Simulation summary

amorphous InGaZnO_x (In/Ga/Zn molar ratio 1/3/6), hydroxyl's O at interstitial H (charge +1)
functional: r2SCAN meta-GGA
remark: such values missed their lab check; a learned potential made the glass; some sites aren't minima in HSE06; some sites include a lasting rearrangement of the glass
average absolute ¹⁷O quadrupole coupling constant C_Q for the 3 sites where O is bonded to 1 In and 1 Zn: 7.16 MHz
average absolute ¹⁷O quadrupole coupling constant C_Q for the 6 sites where O is bonded to 1 In and 2 Zn: 4.43 MHz
mean ¹⁷O abs(C_Q), 8 sites bonded to 3 Zn: 4.55 MHz

amorphous In-Ga mixed oxide with a molar In-to-Ga ratio of 3:1, O atom (of those within 4 Å) whose 1s level changes most at an O vacancy (charge 0)
functional: HSE06 on r2SCAN geometries
remark: such values missed their lab check; a learned potential made the glass; some sites may ionize in a larger cell; some sites aren't minima in HSE06; some sites include a lasting rearrangement of the glass
average absolute ¹⁷O quadrupole coupling constant C_Q for the 3 sites where O is bonded to 3 In and 1 Ga: 2.23 MHz
mean ¹⁷O abs(C_Q), 5 sites bonded to 4 In: 2.26 MHz
average absolute ¹⁷O quadrupole coupling constant C_Q for the 3 sites where O is bonded to 1 In and 2 Ga: 5.00 MHz

InGaZnO4 (amorphous, quench rate = 3 K/ps), hydroxyl's O at interstitial H (charge +1)
functional: r2SCAN meta-GGA
remark: such values missed their lab check; a learned potential made the glass; some sites include a lasting rearrangement of the glass
¹⁷O NMR quadrupolar coupling magnitude abs(C_Q), averaged over 33 sites: 5.36 MHz
smallest absolute ¹⁷O quadrupole coupling constant C_Q among 33 sites: 2.76 MHz
largest absolute ¹⁷O quadrupole coupling constant C_Q among 33 sites: 7.41 MHz
standard deviation (1σ) of the magnitude of the ¹⁷O quadrupolar coupling constant C_Q over 33 sites: 1.12 MHz
mean ¹⁷O abs(C_Q), 3 sites bonded to 2 In: 5.97 MHz
average absolute ¹⁷O quadrupole coupling constant C_Q for the 5 sites where O is bonded to 2 In and 1 Zn: 5.63 MHz

amorphous InGaZnO_x (In/Ga/Zn molar ratio 5/1/6), O atom (of those within 4 Å) whose 1s level changes most at an O vacancy (charge +2)
functional: LAK on r2SCAN geometries
remark: such values missed their lab check; a learned potential made the glass; some sites aren't minima in HSE06; some sites include a lasting rearrangement of the glass
mean magnitude of the nuclear quadrupole coupling constant C_Q of ¹⁷O over the 5 sites bonded to 1 In, 1 Ga and 2 Zn: 2.61 MHz
average absolute ¹⁷O quadrupole coupling constant C_Q for the 5 sites where O is bonded to 1 In and 3 Zn: 2.13 MHz